DFT results

HSE06-D3(BJ)//r2SCAN+rVV10 predicts that the etch step (*Si)GeCl3 + Cl(g) → *Si• + GeCl4(g) (Cl• breaking the last Ge-Si back bond, from the Ge side) on Si(111) whose top-layer Si atoms each carry one H (cell area 1.15 nm²) (remark: this method missed its lab check on barriers; its electronic state is in doubt; semilocal DFT tends to lower or remove radicals' barriers; the saddle covers only a later part of the step; the saddle covers only part of the step) has a reverse barrier (from the adsorbed products) of 0.72 eV.
r2SCAN+rVV10 gives the reaction Hthd → thd* + H* (by O-H scission; Hthd = 2,2,6,6-tetramethyl-3,5-heptanedione (enol)) on amorphous Al2O3 surface bearing 7.2 OH groups per nm² (supercell area of 2.22 nm²) (remark: one patch of a glass that a learned potential made; the slab has a lower form) a length of the new H-O bond in the product of 1.05 Å and a length of the new O-Al bond in the product of 1.91 Å.
ωB97M-V//ωB97X-D3(BJ) predicts that the gas-phase dissociation Al(CH2SiMe3)Cl2⁻ → Al(CH2SiMe3)Cl⁻ + Cl (remark: not checked against measurements) has a dissociation energy at 0 K of 4.24 eV.
HSE predicts that an As_Hf center in monoclinic HfO2 (charge -2, spin 1/2, about C1 symmetry, nucleus: O with 2 Hf at 1.96 to 1.97 Å, 2.6 Å from the atom with the most spin) (remark: this charge is never the stable one) has an isotropic ¹⁷O hyperfine coupling a of -31.5 MHz, an axial ¹⁷O hyperfine coupling b (A∥ = a + 2b) of -5.00 MHz, a quadrupole coupling eQVzz/h of ¹⁷O of 0.97 MHz, a field-gradient asymmetry η of 0.62, a net spin on the atom (in its Voronoi cell) of 0.042 electrons and a net s spin on the atom (in its PAW sphere) of 0.004 electrons.
r²SCAN predicts that an O atom (bonded to 2 In and 2 Zn; 3.29 Å from the defect) at interstitial H (charge -1; as a hydroxyl; nearest metals Zn at 2.4 Å, Zn at 2.5 Å, In at 2.7 Å, Zn at 2.9 Å and Zn at 3.3 Å) in amorphous In-Ga-Zn oxide (In:Ga:Zn = 5:1:6) (remark: not checked against measurements; a learned potential made the glass; it may ionize in a larger cell; metals trap two of the electrons, and in HSE06 such forms are almost never as stable as charge +1; without the cell's charged background, about 0.2 eV higher per unit of positive charge; with the core hole its sign may differ) has an initial-state O 1s binding-energy shift (relative to its element's mean in the defect-free film) of 0.61 eV and an initial-state O 1s binding-energy shift (relative to the same atom without the defect) of 0.07 eV.
GGA-PBEsol predicts that Al occupying one W lattice site in an a-Al₂O₃ stack with W(110) top and bottom electrodes and excess O at an areal density of 6.2 nm⁻² (topmost electrode plane facing the oxide at interface 1, 2 O + 6 W ligands, Ns = 8.8×10¹³ cm⁻²) (remark: one site in one model) has a Bader charge of the Al atom of 1.52 e.
HSE06 on r2SCAN+rVV10 geometries predicts that 2H-MoS2 (P63/mmc) containing 2.3×10²¹ cm⁻³ substitutional Ta_Mo defects (12.5% of Mo sites) (layered bulk, neutral dopants in a periodic supercell, undoped r2SCAN+rVV10 lattice parameters, without SOC) (remark: not checked against measurements) has a Fermi level below the valence band edge (undoped host with as many holes in rigid bands) of 0.717 eV and a density of states at the Fermi level (undoped host with as many holes in rigid bands) of 9.9e+21 per eV per cm³.
r2SCAN+rVV10 gives the etch step (*Ge)2Ge(OH)2 + H2O(g) + H2O(g) → (*Ge)Ge(OH)3 + *GeH + H2O(g) (H2O breaking the Ge-Ge back bond, with a second H2O as the proton's relay; once the site has reacted with 1 H2O) on 2×1-reconstructed Si0.5Ge0.5(100) surface, one H per dimer atom (cell area 1.22 nm²) (remark: one random arrangement of the alloy) a zero-point correction to the activation barrier (from the adsorbed state) of -0.17 eV, a zero-point correction to the transition-state energy (relative to the separated reactants) of 0.04 eV, a zero-point correction to the co-adsorption energy of both molecules before reaction of 0.21 eV and a zero-point correction to the reaction energy (from the separated reactants to the separated products) of 0.00 eV.
r²SCAN gives missing O atom with N added, near the boundary of amorphous HfO2 on amorphous InGa3Zn2O8 (a-InGa3Zn2O8 side of interface 1, d = 0.7 Å) (remark: one site in one model; not checked against measurements) a binding energy (positive if bound) relative to a free N atom (charge 0 before and after) of 3.57 eV.
optB88-vdW//r2SCAN+rVV10 predicts that the reaction F* + SiMe3(NMe2) → NMe2* + SiMe3F (SiMe3(NMe2) = (dimethylamino)trimethylsilane) on amorphous SiO2 with 4.1 F per nm² (1.45 nm² cell) (remark: r2SCAN+rVV10 missed its lab check on barriers; one patch of a glass that a learned potential made; the slab has a lower form) has an activation barrier (from the adsorbed state) of 1.19 eV and a transition-state energy (relative to the separated reactants) of 0.29 eV.
r2SCAN-D4//ωB97X-D3(BJ) gives the gas-phase ion-pair formation e⁻ + SeMeCl → SeCl⁻ + CH3⁺ + e⁻ (remark: not checked against measurements) a thermochemical threshold energy at 0 K of 10.23 eV.
RPBE predicts that an individual copper adatom on a two-monolayer pseudomorphic iridium film on Ru(0001) (remark: not checked against measurements; the added element's arrangement is assumed) has a hopping diffusion barrier in the easiest direction of 0.133 eV.
r2SCAN+rVV10//rev-vdW-DF2 predicts that the reaction TaF5* → TaF4* + F* on Al-terminated Al3Ta(110) (remark: the same calculation in rev-vdW-DF2 missed its lab check) has an activation barrier from the adsorbed reactant of 0.14 eV and an energy of the transition state relative to the gas-phase reactant of -2.43 eV.
HSE06 on r2SCAN+rVV10 geometries gives layered hexagonal (held flat) Al0.75Sc0.25N with Lu on 4.17% of the cation sites (stress-free, one quasi-random Al34Sc12Lu2N48 cell) (remark: this method missed its lab check) a calculated band gap (counting any defect levels) of 2.95 eV.
rev-vdW-DF2 gives Sc(CH3)I2 adsorbed on Al/Sc-terminated Al3Sc(111) a shortest bond from adsorbate Sc to surface Al of 2.81 Å, a shortest bond from adsorbate Sc to surface Sc of 3.47 Å, a shortest bond from adsorbate C to surface Sc of 2.51 Å, a shortest bond from adsorbate I to surface Sc of 2.97 Å, a Sc-C bond length within the adsorbate of 2.25 Å and a C-H bond length within the adsorbate of 1.11 Å.
detailed balance with unit sticking on r2SCAN+rVV10//rev-vdW-DF2 predicts that SiH4 adsorbed on the Si-terminated CoSi2(111) surface (remark: the same calculation in rev-vdW-DF2 missed its lab check on binding energies; an adsorbed state has a lower form, perhaps behind a barrier) has a log10 of the desorption rate constant in s⁻¹ (200 °C) of 11.8, a log10 of the desorption rate constant in s⁻¹ (300 °C) of 12.0 and a log10 of the desorption rate constant in s⁻¹ (400 °C) of 12.1.
HSE06 on r2SCAN geometries predicts that a Zn atom (bonded to 4 O; to 3 O without the defect; 3.22 Å from the defect) at an O vacancy (charge 0; the missing O was bonded to 2 In and 1 Ga; nearest metals Ga at 1.1 Å, In at 2.0 Å, In at 3.0 Å, Zn at 3.2 Å and In at 3.6 Å) in a-InGaZnO4 (cooling rate 270 K/ps) (remark: such values missed their lab check; a learned potential made the glass; includes a lasting rearrangement of the glass) has a quadrupole coupling C_Q of ⁶⁷Zn of 12.1 MHz.
GGA-PBEsol predicts that tetragonal Hf0.5Zr0.5O2 in P42/nmc with Gd at 3.12% and Ga at 3.12% of the cation sites and O vacancies at 1.56% of the O sites for charge neutrality (zero stress, one Hf15Zr15GdGaO63 special quasirandom structure (SQS)) (remark: not checked against measurements) has a shortest edge of the pseudocubic cell of 5.071 Å, a middle edge of the pseudocubic cell of 5.072 Å and a longest edge of the pseudocubic cell of 5.174 Å.
ωB97M-V//ωB97X-D3(BJ) predicts that gaseous SiBr(NMe2)3 (name: bromotris(dimethylamino)silane) (remark: the ion is at best metastable) has a Si 3p share of the extra electron's orbital in the relaxed anion of 34 %, a Si 3s share of the extra electron's orbital in the relaxed anion of 20 %, a Br 4p share of the extra electron's orbital in the relaxed anion of 18 %, a N 2p share of the extra electron's orbital in the relaxed anion of 14 % and a root-mean-square radius of the extra electron's orbital in the relaxed anion of 2.2 Å.
r2SCAN+rVV10 predicts that the reaction MoO2(acac)* + H2 → MoHO(OH)(acac)* on β-Si3N4(0001) with 6.0 OH and 6.0 NH per nm², carrying the product of O-H* + MoO2(acac)2 → O-MoO2(acac)* + Hacac (1.50 nm² cell) (remark: the slab has a lower form) has a H-O distance at the transition state (a bond that the reaction forms) of 1.22 Å, a Mo-H distance at the transition state (a bond that the reaction forms) of 1.89 Å, a H-H distance at the transition state (a bond that the reaction breaks) of 1.10 Å and a lower bound on the transition state's imaginary frequency of 1463 cm-1.
HSE gives interstitial O near the a-Al2O3/a-InGaZn4O7 interface (2.3 Å from interface 2 in a-Al2O3, bonded to 3 Al for q = 0 and to 3 Al for q = -2) (remark: one site in one model; a metastable level; the defect moves or rebonds away from this site; not converged with the cell's size; this method missed its lab check) a vertical level above valence band of amorphous InGaZn4O7 (charge -1 to -2) of 3.17 eV, a relaxation energy after the vertical transition (charge -1 to -2) of 1.76 eV and a mass-weighted displacement ΔQ between the charge states (-1/-2) of 3.7 amu^½ Å.
ωB97M-V//ωB97X-D3(BJ) gives dissociative electron attachment to gas-phase MoSF3 yielding MoSF2⁻ + F (remark: not checked against measurements) a thermochemical threshold energy at 0 K of 2.36 eV.
PBEsol on HSE06 geometries predicts that a Ti_i center in 4H-SiC (P6_3mc, hexagonal) (4H polytype, charge 0, spin 1, about Cs symmetry, nucleus: Si with 4 C at 1.80 to 1.98 Å and 1 Ti at 2.20 Å, 2.2 Å from the atom with the most spin) (remark: the ground state is unsure) has a net spin on the atom (in its Voronoi cell) of 0.033 electrons.
r²SCAN predicts that an NbOI2-type monolayer of NbOBr2 (at +4% strain along the halogen-bridged axis with the other axis held, relaxed from a polar start) (remark: not checked against measurements) has a valence band maximum relative to the vacuum above of -5.862 eV and a conduction band minimum relative to the vacuum above of -4.857 eV.
HSE06 on r2SCAN geometries predicts that an In atom (with a share of the trapped electrons; neighbours O at 2.10, 2.14, 2.16 and 2.32 Å; nearest metal In at 2.79 Å; 2.38 Å from the defect) at interstitial H (charge -1; as a hydroxyl; nearest metals Ga at 2.4 Å, In at 2.4 Å, Ga at 2.4 Å, In at 2.7 Å and Ga at 2.7 Å) in non-crystalline In-Ga oxide of metal composition In:Ga = 2:1 (remark: such values missed their lab check, which had only other elements; a learned potential made the glass; the structure isn't a minimum in HSE06; metals trap two of the electrons, and in HSE06 such forms are almost never as stable as charge +1) has a quadrupole coupling C_Q of ¹¹⁵In of 387 MHz and a field-gradient asymmetry η of 0.40.
rev-vdW-DF2 gives NO-covered Sc/Si-terminated ScSi(010) (c < a < b setting) (A = 1.16 nm²) (remark: the surface itself rearranges; the program warned about an electronic state) a work function (3.4 per nm²) of 4.29 eV and a mean Bader charge per adsorbate (3.4 per nm²) of -1.86 e.
DD-r2SCAN gives the (V_As–C_As) defect complex in gallium arsenide (GaAs) (lowest-energy configuration for each charge state) a transition level above valence band (+2/0) of 0.22 eV, a pressure coefficient of the transition level's height above the valence band (+2/0) of -91 meV/GPa and a pressure coefficient of the transition level's depth below the conduction band (+2/0) of 205 meV/GPa.
optB88-vdW//rev-vdW-DF2 predicts that the reaction SiBr* → Br* + Si* on Si-terminated hexagonal MoSi2(10-11) (remark: the same calculation in rev-vdW-DF2 missed its lab check) has an activation barrier from the adsorbed reactant of 0.54 eV.
PW6B95-D3(BJ)//ωB97X-D3(BJ) predicts that the homogeneous gas-phase silylation step ZrF4 + Si2H6 → Zr(SiH3)F3 + SiH3F (remark: not checked against measurements) has a reaction enthalpy at 298 K of 97.1 kJ/mol.
DFT-LDA gives wurtzite Al0.67Sc0.33N with B on 8.33% of the cation sites (stress-free, one quasi-random Al28Sc16B4N48 cell, uniform polarization reversal through the layered hexagonal structure) (remark: the same calculation in r2SCAN+rVV10 missed its lab check; real films switch at far lower fields) an intrinsic coercive field from the path's steepest slope (forward) of 11.9 MV/cm and an intrinsic coercive field from the path's steepest slope (backward) of 10.5 MV/cm.
r2SCAN (VASP) gives zinc on an aluminum site at a coherent twin boundary (CTB) on (111) in cubic Al (Fm-3m, cubic) (referenced to the corresponding site in the bulk crystal) (remark: not checked against measurements) a site energy (0.0 Å from the fault's middle, in hexagonal stacking) of -0.002 eV, a site energy (2.3 Å from the fault's middle, in cubic stacking) of 0.012 eV, a site energy (4.6 Å from the fault's middle, in cubic stacking) of -0.007 eV and a site energy (6.9 Å from the fault's middle, in cubic stacking) of -0.005 eV.
r2SCAN ΔSCF gives an O atom (neighbours Ga at 1.86 Å (which has 4 O), Ga at 1.88 Å (4 O), Ga at 1.88 Å (4 O); 2.98 Å from the defect) at an O vacancy holding one H (charge +1; as H on metal; the missing O was bonded to 1 In, 1 Ga and 1 Zn; nearest metals Zn at 1.8 Å, In at 2.2 Å, Ga at 2.7 Å, Zn at 3.3 Å and Zn at 3.7 Å) in amorphous InGaZnO_x (In/Ga/Zn molar ratio 1/3/2) (remark: not checked against measurements; a learned potential made the glass; without the cell's charged background, about 0.2 eV higher per unit of positive charge) a core-level O 1s binding-energy shift (relative to its element's mean in the defect-free film) of 1.13 eV.